Simulation summary

When a (100)-oriented surface of CuYAs2 (space group P4/nmm, No. 129) (3.9 Å thick film) is calculated with DFT (PBEsol), the theoretical E_gap is 0.00 eV.
When Pb3Hg2CdNi6 (space group P-6m2, No. 187) is calculated with r2SCAN meta-GGA, the mean density of states in a window of roughly ±0.4 eV centred on EF is 0.546 states/eV per atom.
When a (010)-oriented surface of AlIn2P2Sb (space group Imm2, No. 44) (4.2 Å thick film) is calculated with DFT (PBE) (remark: doubtful: it includes the strain energy of another functional's geometry), the γ_surf is 0.43 J/m².
We ran r2SCAN meta-GGA on Zr substituting for Nb in TiNbB2 (space group Amm2) (1 in 7) and found that its mean density of states in a window of roughly ±0.4 eV centred on EF is 0.406 states/eV per atom.
We ran HSE06 hybrid DFT on the (010) surface of TaNbP4 (space group Cm) (9.7 Å film) and found that its work function Φ is 4.57 eV.
We ran r2SCAN meta-GGA on a neutral Te interstitial in AuAgTe4 (space group P2/c) (24-atom cell, from the pure elements) and found that its defect formation enthalpy ΔHf is 1.77 eV.
When a (11-20)-oriented surface of TaZrCN (space group R3m, No. 160) (4.8 Å thick film) is calculated with MS2, the work function Φ is 3.64 eV.
We ran DFT (PBE) on NbLaPb2S2O4 (space group Pmm2, No. 25) (remark: doubtful: it includes the strain energy of another functional's geometry) and found that its excess enthalpy over a mechanical mixture of Pmm2 Pb2LaNbO6 and Pmm2 Pb2LaNbS6 is 148.4 meV/atom.
When a P_Al[0] center (next to 4 As) in InAl3PAs3 (space group Amm2, No. 38) (32-atom simulation cell, with respect to the elemental phases) is calculated with DFT (PBEsol), the defect formation enthalpy ΔHf is 2.55 eV.
When BeF2 (space group P6222) is calculated with HSE06 hybrid DFT, the theoretical Eg^dir is 10.50 eV.
When La2ScInO6 (space group P21/c) is calculated with DFT (PBEsol) (remark: without LO-TO splitting), the highest optical phonon frequency at Γ is 628 cm⁻¹.
When a (010)-oriented surface of B19′ TiNi (9.9 Å thick film) is calculated with DFT (PBEsol), the γ_surf is 2.39 J/m².
When HfGeSi4N8 (space group Pm) is calculated with r²SCAN+D3(BJ)-ATM (remark: doubtful), the CBM effective mass is 0.99 m_0.
Experimentally, FeSrO3 (Pm-3m) has an ordered moment of 2.7 μB (cubic perovskite, for Fe, spiral order, near-stoichiometric oxygen). We ran r2SCAN meta-GGA on cubic perovskite FeSrO3 (space group Pm-3m, No. 221) and found that its mean density of states in a window of roughly ±0.4 eV centred on EF is 0.168 states/eV per atom, its DOS spin polarization near EF is 12.74 % and its max. atomic spin moment ms is 3.378 μB.
We ran rev-vdW-DF2 on a 2D sheet of FeC2N2Te2 (space group C2/m, No. 12) (2-layer) (remark: doubtful) and found that its mean NN distance is 1.529 Å, its distance between the outermost atomic planes is 9.384 Å and its mean interlayer d-spacing is 6.156 Å.
When a Si_Ge[0] center (site 2 of 2) in GeSi2C2Sn (space group P3m1, No. 156) (36-atom simulation cell, with respect to the elemental phases) is calculated with DFT-LDA (remark: doubtful: it includes the strain energy of another functional's geometry), the defect formation enthalpy ΔHf is -0.23 eV.